First-principles data

Formula; System; Functional; Remark; Base-10 logarithm of the unimolecular rate constant from the adsorbed state in s⁻¹ at 400 °C
amorphous Al₂O₃ with 7.2 OH per 100 Å² of surface; "reaction [C2H2N3]H* + MoCl5 → [C2H2N3]MoCl4* + HCl at a full inhibitor layer of 1,2,4-triazole (bound by triazole + OH* → C2H2N3* + H2O; 2.7 per nm²), less one molecule per cell,, lateral cell area 1.11 nm², under 10 Pa of gas"; transition-state theory on HSE06-D3(BJ)//r2SCAN+rVV10; "not checked against measurements; an unconfirmed saddle; one patch of a glass that a learned potential made; the slab has a lower form; with estimated vibrations"; -11.6